Calculated properties

Within HSE06, the C-W pair (CO–WHf) in monoclinic hafnia [No. 14] (charge -1, spin 1/2, on the O site with 4 Hf at a mean 2.20 Å, about C1 symmetry, nucleus: Hf with 6 O at 2.04 to 2.27 Å and 1 C at 2.26 Å, 3.24 Å from the atom with the most spin) (remark: hardly checked against measurements for such a metal; the isotropic part lacks core polarization) is found to have a smallest-magnitude principal value of the ¹⁷⁷Hf hyperfine tensor of -12.5 MHz, a ¹⁷⁷Hf HFC principal value A_ii (second largest in magnitude) of -12.8 MHz and a ¹⁷⁷Hf HFC principal value A_ii (greatest in magnitude) of -16.0 MHz.